Computed values

compound & space group & theory & Rashba coefficient of the valence edge in r2SCAN [eV Å] & valley splitting of the valence edge in r2SCAN [meV] \\
\hline
orthorhombic CuHg2S2I & Cmc2_1 & r²SCAN with spin-orbit coupling & 0.54 & 0.000 \\
Pb2HfSnO6 & R3 & r²SCAN with spin-orbit coupling & 0.15 & 0.000 \\
orthorhombic PbHfO3 & Amm2 & r²SCAN with spin-orbit coupling & 0.16 & 0.000 \\
chalcopyrite AgInS2 & I-42d & r²SCAN with spin-orbit coupling & 0.09 & 0.000 \\